DFT results

We ran r2SCAN on an O atom (bonded to 1 In, 2 Ga and 1 Zn; 2.86 Å from the defect) at interstitial H (charge -1; as H on metal; nearest metals In at 1.8 Å, Zn at 2.7 Å, Zn at 2.7 Å, Ga at 2.9 Å and Ga at 3.3 Å) in low-density non-crystalline InGaZnO4 (mass density 5.24 g/cm³) (remark: not checked against measurements; a learned potential made the glass; usually not the lowest form at this charge; without the cell's charged background, about 0.2 eV higher per unit of positive charge; with the core hole its sign may differ) and found that its initial-state oxygen 1s core-electron binding energy minus its mean value in the film without defects is 0.56 eV and its O 1s binding energy shift in the initial-state approximation, relative to the same atom without the defect is -0.45 eV.